DFT results

[r2SCAN+rVV10] SrBe2N2 [I4/mcm, No. 140], substrate: SrTiO3(001): epitaxial strain on SrTiO3(001) (best simple match) = 1.5 %, strain ε of the best symmetry-retaining coincidence lattice with SrTiO3(001) = 1.5 %, misfit strain for the best simple symmetry-preserving match to SrTiO3(001) = 1.5 %, minimal coincident interface area (MCIA) with SrTiO3(001) at 2% tolerance = 30 Å²